Task: estimate the GGA-PBE result for a (110) film of TaC (about 8 Å thick, with Hf for the outermost Ta).
Answer: work function 3.15 eV

Task: estimate the GGA-PBEsol result for a neutral In-on-Al antisite in In2AlPSb2 (P3m1) (24-atom cell, from the pure elements).
Answer: defect formation energy -0.03 eV

Q: What does GGA-PBEsol give for a neutral vacancy on the Cl sublattice in CaCl₂ (Fm-3m) (24-atom cell, Cl-rich growth conditions)?
A: The defect formation energy is 4.33 eV.

Task: estimate the GGA-PBE result for Y substituting for Sr in CuO₃Sr₂ (Immm) (with 10% yttrium).
Answer: density of states within about 0.4 eV of the Fermi level 0.181 states/eV per atom